Simulation summary

When Hf0.5Zr0.5O2:Y (Pca2₁, 12.5% cation-site substitution, 3.12% of O sites vacant for charge balance) ((001) film with ε_xx = ε_yy = -2% in the film plane, one Hf14Zr14Y4O62 SQS supercell, homogeneous reversal via space group Pbcm, O atoms traversing the cation planes) is calculated with DFT (r2SCAN) (remark: the same calculation in r2SCAN+rVV10 missed its lab check; real films switch at far lower fields), the intrinsic coercive field from the maximum slope of the switching path, forward is 23.5 MV/cm and the theoretical intrinsic coercivity from the steepest slope of the polarization-reversal path, backward is 30.5 MV/cm.